According to DFT (r2SCAN), La3Mg2Sc in P4/mmm has a bulk resistivity times mean free path along the axis where the product is largest of 28.2 ×10⁻¹⁶ Ω m² and a degree of spin polarization of the current of 9 %.
According to DFT (r2SCAN), TaTi2Zn in P4/mmm has an avg. Bader charge (Ti) of 0.91 e, an avg. Bader charge (Ta) of -0.79 e and an avg. Bader charge (Zn) of -1.02 e.
According to DFT (r2SCAN), Al2Pt8Si in C2/m has an unscreened intraband plasma energy of 3.73 eV, a lowest principal unscreened plasma frequency of 2.90 eV, a lowest volume plasmon energy E_p of 21.93 eV, a plasmonic quality factor −ε_1/ε_2 at 633 nm of 0.14, a percentage of solar radiation absorbed by an opaque slab of 38 % and a T_vis of a 10 nm film of 22 %.
At the DFT (r2SCAN) level, N3NiSr in C2/m shows a bulk modulus B_0 of 45 GPa.
According to DFT (r2SCAN), cubic Laves phase Fe2Zr has an enthalpy of formation of -0.20 eV per atom. Measurements on Fe2Zr (Fd-3m) find a formation enthalpy of -75 kJ/mol.
According to r²SCAN+U shifted to the HSE06 gap, MnO4V in Cm has a static index of refraction (electronic only) of 2.63, a high-frequency dielectric constant ε_∞ of 6.92, a refractive index n (λ = 589 nm) of 3.07, a Δn (long-wavelength limit) of 0.464, a Δn(589 nm) of 0.713 and a direct optical absorption onset E_onset at 1 μm⁻¹ of 2.21 eV.
According to r²SCAN shifted to the HSE06 gap, Ca11Fe2N10 in Cm has a static index of refraction (electronic only) of 2.33, a high-frequency dielectric constant ε_∞ of 5.45, a refractive index n (λ = 589 nm) of 2.69, a Δn (long-wavelength limit) of 0.203, a Δn(589 nm) of 0.353 and a direct optical absorption onset E_onset at 1 μm⁻¹ of 2.09 eV.
According to r²SCAN+U, AsCaCoFO4 in C2/c has a mean combined spin moment of each Co atom and the polarization it induces of 3 Bohr magnetons.
At the DFT (r2SCAN) level, Br2Cu3O4Ra2 in I4/mmm shows an average volume per atom of 22.1 A^3/atom.
According to r²SCAN+rVV10, BrCl2INb in Immm has a per-atom electron population of the occupied Nb(4d) states of 3.8, a per-atom electron population of the occupied I(5p) states of 4.9, an occupied I 5p band centre relative to the VBM of -2.41 eV, a per-atom electron population of the occupied Br(4p) states of 5.3, an occupied Br 4p band centre relative to the VBM of -2.52 eV and a per-atom electron population of the occupied Cl(3p) states of 5.3.
At the r²SCAN+rVV10 level, Li2NpRb2Se4 in C2/m shows a maximum integrated spin magnetization within an atomic sphere of 3.05 Bohr magnetons.
According to r²SCAN+U, 1T-Li2NiO2 has a net magnetization of 0.00 Bohr magnetons per atom.
According to DFT (r2SCAN), Au4Sn4Zr3 in I-42m has a formation energy relative to the convex hull of 0.0 meV per atom, a cohesive energy of 4.50 eV per atom, a crystallographic density D_x of 9.54 g/cm^3 and an energy of formation including the spin-orbit interaction of -0.549 eV per atom.
According to DFT (r2SCAN), FeVZr in Amm2 has an average volume per atom of 15.8 A^3/atom.
According to DFT (r2SCAN), Co3In2V in P4/mmm has a 400–700 nm absorption cross section per volume of a sphere in water in the small-particle limit of 12 μm²/μm³ and a 700–1350 nm absorption cross section per volume of a sphere in water in the small-particle limit of 4.0 μm²/μm³.
According to DFT (r2SCAN), CuIr3Mg4 in I4/mmm has an electronic DOS at the Fermi energy of 0.42 per eV per atom.
At the DFT (r2SCAN) level, InIrLa4 in C2/c shows a total spin moment (SOC included) of 0.59 μB per formula unit.
According to DFT (r2SCAN), Cu3Pd4Si in I4/mmm has an enthalpy of formation of -0.32 eV per atom.
According to r²SCAN+rVV10, BaBiCa2Na3Sb2 in Amm2 has a formation energy relative to the convex hull of 13 meV per atom, a cohesive energy of 2.97 eV per atom, a crystallographic density D_x of 4.40 g/cm^3 and an energy of formation including the spin-orbit interaction of -0.943 eV per atom.
According to r²SCAN+rVV10, As4Cl7Hg6Ti in Pa-3 has a net magnetization of 0.00 Bohr magnetons per atom.
At the hybrid DFT (HSE06) level, KO8SbV2 in Pnma shows a calculated min. direct gap of 4.65 eV, a calculated band gap with SOC of 4.58 eV and a calculated smallest same-k valence-to-conduction gap with SOC of 4.65 eV.
According to r²SCAN+rVV10 shifted to the HSE06 gap, C5H6O2S3Se in P21/c has a calculated optical absorption onset relative to E_g of 0.11 eV, a direct optical absorption onset E_onset at 10 μm⁻¹ of 2.80 eV, an absorption coefficient at 589 nm from direct transitions of 0.00 per μm and an ideal PCE at 0.5 μm absorber thickness (direct transitions only) of 8.7 %.
According to DFT (r2SCAN), Hf2ZrIn3 in Cmmm has a bulk modulus B_0 of 104 GPa.
At the DFT (r2SCAN) level, Ga2La5Sn in I4/mcm shows a plasma energy ħω_p of 1.63 eV, a √⟨v_F²⟩ of 2.29 ×10⁵ m/s, a product of resistivity and mean free path of 44.9 ×10⁻¹⁶ Ω m², a min. plasma freq. of 1.48 eV, a ħω_p (max) of 1.90 eV and an electrical resistivity times electron mean free path (ρ·λ) for transport along the best axis of 33.7 ×10⁻¹⁶ Ω m².